- CoMnCrO₄ (cobalt manganese chromium oxide) (Imma): r2SCAN+U formation enthalpy -1.91 eV per atom
- rubidium hexafluorozirconate (Rb₂ZrF₆) (P3̄m1): PBE0 formation enthalpy -3.56 eV per atom
- K₄CuF₆ (potassium copper fluoride) (P1̄): DFT-r2SCAN formation enthalpy -2.64 eV per atom
- TiTa₂Be₂ intermetallic (P4/mbm), NSP calculation: DFT-r2SCAN formation enthalpy -0.12 eV per atom
- Co₄As₃S₅ (R3): DFT-r2SCAN formation enthalpy -0.44 eV per atom
- Mg₃SiO₅ (R3̄): DFT-r2SCAN formation enthalpy -2.89 eV per atom
- tantalum oxide trifluoride (TaOF₃) (R3m): r2SCAN+rVV10 formation enthalpy -3.37 eV per atom
- LaNiZn2 (Cmcm): DFT-PBE formation enthalpy -0.41 eV per atom
- YMg₂NbO₆ (yttrium magnesium niobium oxide) (R3): DFT-r2SCAN formation enthalpy -3.19 eV per atom
- CsCdAs (cesium cadmium arsenide) (P6₃/mmc): r2SCAN+rVV10 formation enthalpy -0.53 eV per atom
- VPdPt intermetallic (Cmcm): DFT-r2SCAN formation enthalpy -0.50 eV per atom
- Y2Co9Ni6Cu2 (R-3m): DFT-r2SCAN formation enthalpy -0.12 eV per atom
- YPtAs (yttrium platinum arsenide) (P6₃/mmc), NSP calculation: DFT-r2SCAN formation enthalpy -1.38 eV per atom
- LuMg₂TaO₆ (lutetium magnesium tantalum oxide) (Cm): DFT-HSE06 formation enthalpy -2.96 eV per atom
- AgTaXe2I6 (Fm-3m): DFT-HSE06 formation enthalpy -0.26 eV per atom
- scandium oxide fluoride (ScOF) (Pmmn): HSE06+D3 formation enthalpy -3.95 eV per atom
- Rb₂FeCl₄ (rubidium iron chloride) (I4/mmm): r2SCAN+U+rVV10 formation enthalpy -1.85 eV per atom
- GdGaH (gadolinium gallium hydride) (Cmcm): DFT-r2SCAN formation enthalpy -0.71 eV per atom
- CsCe₃Br₁₀ (cesium cerium bromide) (Fm3̄m): r2SCAN+U formation enthalpy -2.21 eV per atom
- LiFeO(SO4) (Pnma): r2SCAN+U formation enthalpy -1.79 eV per atom
- Na₂NiTcO₄ (sodium nickel technetium oxide) (P2/m): r2SCAN+U formation enthalpy -1.72 eV per atom
- Y₂PtAs (yttrium platinum arsenide) (Cmcm): DFT-r2SCAN formation enthalpy -1.49 eV per atom
- PtCOI₂ (P1̄): r2SCAN+rVV10 formation enthalpy -0.40 eV per atom
- TiBeC (P4/nmm): DFT-r2SCAN formation enthalpy -0.44 eV per atom
- SrFe2O4 (C2/m): DFT-r2SCAN formation enthalpy -2.14 eV per atom
- BiRhO₄ (bismuth rhodium oxide) (I4₁md): DFT-r2SCAN formation enthalpy -0.93 eV per atom
- OsOBr (P2/c): r2SCAN+rVV10 formation enthalpy -0.22 eV per atom
- EuMgPd2 (Fm-3m): DFT-PBE formation enthalpy -0.59 eV per atom
- Ba₂CrRuO₆ (barium chromium ruthenium oxide) (P3̄m1): DFT-r2SCAN formation enthalpy -2.41 eV per atom
- SrCu intermetallic (P6₃/mmc): DFT-r2SCAN formation enthalpy -0.08 eV per atom
- CaPtTeO6 (P312): r2SCAN+rVV10 formation enthalpy -1.62 eV per atom
- Ba₂WO₅ (barium tungsten oxide) (Pnma): DFT-r2SCAN formation enthalpy -2.95 eV per atom